Simulation summary

a-SiO2 (4.1 Si-CH3/nm²), etch step (*O)2Si(CH3)2 + H2O(g) → (*O)2Si(CH3)(OH) + CH4(g) (H2O replacing CH3), attack on the 1.85 Å bond of the Si with pre-reaction bonds to O (1.64, 1.65 Å) and C (1.84, 1.85 Å), in a cell of 1.45 nm²; HSE06-D3(BJ)//r²SCAN+rVV10 with a CCSD(T) cluster correction (remark: r2SCAN+rVV10 missed its lab check on barriers; may include the release of crowding strain; one patch of a glass that a learned potential made; one site of one small amorphous model); E(TS) − E(adsorbed reactants): 2.54 eV
Ge(111) with each top-layer Ge atom bearing one H, reaction Ge-H* + SiH3(NiPr2) → Ge-SiH3* + HNiPr2 (ligand exchange on a hydrogen-ended surface), slab model with a 1.25 nm² lateral cell; rev-vdW-DF2//r²SCAN+rVV10 (remark: not checked against measurements; a lower path may exist); surface reaction barrier from the adsorbed reactant, E_act: 0.61 eV; relative energy of the transition state (zero = separated reactants): 0.21 eV; reverse barrier height with respect to the products in their adsorbed state: 0.53 eV; E_a,overall incl. desorption (largest energy increase from any state to a later one): 0.61 eV